Computed values

Q: What does GGA-PBEsol give for a (110) film of PtAuGa2 (about 9 Å thick (on the ordered crystal's own axes), with Al for the outermost Ga)?
A: The DOS within ~0.2 eV of EF is 0.322 states/eV per atom.

Q: What does r²SCAN give for the (1 0 0) surface of In3Ni (P42/mnm) (film thickness 16.9 Å)?
A: The DOS within ~0.2 eV of EF is 0.460 states/eV per atom.

Q: What does GGA-PBEsol give for a slab model of the (110) surface of BaInSr (approx. thickness 14 Å, La instead of the outermost Ba)?
A: The DOS within ~0.2 eV of EF is 1.281 states/eV per atom.

Task: estimate the r²SCAN result for BaFe2Si2 (I4/mmm).
Answer: DOS within ~0.2 eV of EF 0.722 states/eV per atom